DFT results

Compound	Space group	Theory	Remark	Formation energy [eV/atom]
InAl4P4N	Imm2	DFT-PBEsol	-	-0.47
In2CS	I-42d	MS2	-	0.13
La4Al3In	C2/m	DFT-HSE06	-	-0.53
AlTeF	P-1	rev-vdW-DF2	-	-1.73
thortveitite-type Sc2Ge2O7	C2/m	MACE-MPA-0 (machine-learned potential)	-	-2.71
Nb4MoGa	P4/mcc	MACE-MPA-0 (machine-learned potential)	-	0.01
CaNiSi2	P63/mmc	DFT-HSE06	-	-0.57
Ag2InNiF8	P2/m	DFT (LDA)	doubtful: it includes the strain energy of another functional's geometry	-1.85
Ca2USb2O10	C2/m	DFT-HSE06	-	-2.31
NbWRu2Rh2	Imm2	r2SCAN+rVV10	doubtful: it includes the strain energy of another functional's geometry	0.13
Ag2ZnSnS4	Ama2	MACE-MPA-0 (machine-learned potential)	-	-0.37
Ta2CuCS2	P3m1	DFT-HSE06	-	-0.86
Ti3MoC4	I4/mmm	RPA@r2SCAN	-	-0.72
AuCu2Al	P4/mmm	DFT-HSE06	doubtful: it includes the strain energy of another functional's geometry	-0.25
Nb6GaPb	Pm-3	DFT-PBEsol	-	-0.06
V2RhCo	P4/mmm	SCAN+rVV10	doubtful: it includes the strain energy of another functional's geometry	-0.26
Ti4Se3S	C2	optB88-vdW	doubtful: it includes the strain energy of another functional's geometry	-1.28
ScSi2	I41/amd	DFT-r2SCAN	-	-0.40
YFeIrSi2	I-4m2	DFT-r2SCAN	-	-0.87
VMoRh10	Imm2	DFT-HSE06	doubtful: it includes the strain energy of another functional's geometry	-0.24
hexagonal MnNiSi	-	DFT-HSE06	doubtful: it includes the strain energy of another functional's geometry	-0.34
Cs2MgMnAg2S4	C222	DFT-HSE06	-	-1.06
WSnS4	P-6m2	r2SCAN+D3(BJ)	-	-0.51
Ca3TaO6	C2/m	MS-PBEl	doubtful: it includes the strain energy of another functional's geometry	-2.71